DFT results

Compound & Symmetry & Method & Remark & Result \\
\hline
Zn2OSe & I-42d, No. 122 & PET-OMat-S (machine-learned potential) & - & volume 17.1 Å³ per atom \\
Hf3TaRh4 & Cm, No. 8 & GGA-PBEsol & - & average distance from Ta to its 12 nearest neighbors 2.954 Å; average distance from Hf to its 12 nearest neighbors 2.963 Å \\
AgAuPbO2 & C2/c, No. 15 & BEEF-vdW & - & theoretical Eg 1.17 eV \\
YCu3P & I4mm, No. 107 & r²SCAN & without LO-TO splitting & maximum zone-center phonon frequency (no LO-TO splitting) 338 cm-1 \\